Calculated properties

Crystal & Space group & System & measured & Functional & Remark & Surface energy per unit area [J/m²] \\
\hline
C1 Hf2 Si1(100) slab & Imm2, no. 44 & 7.7 Å thick film & - & SevenNet-0 (machine-learned potential) & - & 1.98 \\
γ-MoC(112̄0) slab & - & 8.7 Å thick film & - & LDA & doubtful: it includes the strain energy of another functional's geometry & 3.83 \\
In2PSb & R3m & (11-20) surface, 8.8 Å film & - & PBE & doubtful: it includes the strain energy of another functional's geometry & 0.35 \\
ordered LuAl₀.₅Ga₀.₅B₄(010) slab & Amm2, no. 38 & 13.8 Å thick film & - & PET-OMAD-S (machine-learned potential) & - & 2.46 \\
S1 Si1 Zr1(100) slab & P4/nmm, no. 129 & 10.5 Å thick film & - & LDA & - & 1.91 \\
InN & F-43m & (110) surface, 10.6 Å film & - & PET-MAD-S 1.6+D3(BJ) (machine-learned potential) & - & 1.70 \\
3C-GaP(110) slab & - & 11.5 Å thick film & surface energy = 1.9 J/m² (zinc-blende, (110) face) & PBE+D4 & doubtful: it includes the strain energy of another functional's geometry & 1.10 \\
TaNbC & P3m1 & (11-20) surface, 7.8 Å film & - & MACE-MPA-0 (machine-learned potential) & - & 2.93 \\